DFT results

Within rev-vdW-DF2, W2ZrTe6 (P-31m, trigonal) is found to have an average volume per atom of 26.8 Å^3/atom.
Within HSE06, NiOsY2Ge4 (Pm, monoclinic) (remark: doubtful: this method may have relaxed the cell to another structure than the given one) is found to have an average volume per atom of 18.5 Å^3/atom.
Within HSE06, AuCuV10 (C2/m, monoclinic) is found to have an average volume per atom of 13.3 Å^3/atom.
Ga8Sb7P (P3m1, trigonal) was studied in PBEsol, where its average volume per atom equals 27.3 Å^3/atom.